Simulation summary

| crystal | symmetry | functional | remark | result |
|---|---|---|---|---|
| Li2Ga3AlAs2Te4 | P-4m2 | DD-r2SCANH with spin-orbit coupling | - | minimum direct energy gap less the fundamental gap with the dielectric-dependent hybrid DD-r²SCANH 0.03 eV |
| LiCa4GaAs4 | Cm, no. 8 | DFT-r2SCAN | - | modulus of rigidity 30 GPa; E-modulus 74 GPa |
| Na6BaCa3Nb2P8 | P-3m1, no. 164 | DFT-HSE06 | - | mean atomic volume 25 Å³/atom |
| WO3(10-11) | R3, no. 146 | r2SCAN+U | may be polar | specific surface energy 0.6 J m-2 |